Computed values

reaction of H3PO4 with In(OH)F(H2O)–OIn(OH)2(H2O) (model compound for In2O3) that cleaves the In–O linkage in aqueous solution, explicit solvation by 3 further H2O, 1 mol dm⁻³ etchant, mechanism in which the metal first coordinates the new ligand / ωB97M-V/C-PCM//B3LYP-D4 (remark: this method missed its lab check; the change with temperature is unreliable; the metal has fewer neighbors than in many solids, so may react far more easily than its film; the metal may hold too few waters; ωB97M-V's barriers on metals are below measured ones; forms with a further bridge, which can be much lower, were left out) / log10 of the reaction rate per bond in 1/s from the Eyring equation at 80 °C with 1 M etchant 5.3 / log10 of the reaction rate per bond in 1/s from the Eyring equation at 160 °C with 1 M etchant 6.5
wet-etch step in which aqueous OH⁻ breaks the Si-Ge bond of the SiGe cluster model SiF3-Ge(GeH3)3, 3 added explicit waters, c(etchant) = 1 mol/L, along the associative path / PBE0-D3(BJ)/SMD//B3LYP-D4 (remark: this method missed its lab check; the change with temperature is unreliable; rough, as its top isn't a saddle; ωB97M-V's barriers for Ge and SiGe are far above those from measured etch rates) / log10 of the reaction rate per bond in 1/s from the Eyring equation at 80 °C with 1 M etchant 5.2